orthorhombic molybdenum technetium iron boride (MoTcFeB2) in Cmmm, #65 by r2SCAN meta-GGA => ΔE vs. competing phases -4 meV/atom, DOS at the Fermi level 0.38 per eV per atom
tetragonal cesium strontium calcium bromide (Cs2SrCaBr6) in I4/m, #87 by r2SCAN+rVV10 => ΔE vs. competing phases 12 meV/atom
rhombohedral cobalt platinum oxide (Co3PtO6) in R3, #146 by r2SCAN meta-GGA => ΔE vs. competing phases 125 meV/atom
KCuCl2 in I-42d by DFT (PBE) => ΔE vs. competing phases 46 meV/atom
orthorhombic potassium palladium selenide (K4PdSe5) in Pmma, #51 by r2SCAN+rVV10 => ΔE vs. competing phases 27 meV/atom
triclinic vanadyl phosphate in P-1, #2 by r2SCAN+rVV10 => ΔE vs. competing phases 21 meV/atom
RbLa2Br5 in I4/mcm by r2SCAN+rVV10 => ΔE vs. competing phases 46 meV/atom
rhombohedral scandium beryllium germanide (Sc4Be3Ge4) in R3m, #160 by r2SCAN meta-GGA => ΔE vs. competing phases 29 meV/atom, DOS at the Fermi level 0.35 per eV per atom
tetragonal Be11C4N2 in I4/mmm, #139 by r2SCAN meta-GGA => ΔE vs. competing phases 43 meV/atom
monoclinic sodium copper osmium oxide (Na3Cu2OsO6) in C2/m, #12 by r2SCAN meta-GGA => ΔE vs. competing phases 19 meV/atom
trigonal IrTeBr in P-3m1, #164 by r2SCAN+rVV10 => ΔE vs. competing phases 33 meV/atom
hexagonal boron phosphide in P63mc, #186 by DFT (PBE) => ΔE vs. competing phases 2 meV/atom
monoclinic sodium lithium barium fluoride (NaLiBa2F6) in P21/c, #14 by r2SCAN meta-GGA => ΔE vs. competing phases 39 meV/atom
monoclinic strontium manganese oxide (Sr2Mn3O8) in C2/m, #12 by r2SCAN+U => ΔE vs. competing phases 9 meV/atom
monoclinic CaReSiO5 in C2/c, #15 by r2SCAN meta-GGA => ΔE vs. competing phases 78 meV/atom
triclinic Li6BBiN2 in P1, #1 by r2SCAN meta-GGA => ΔE vs. competing phases 31 meV/atom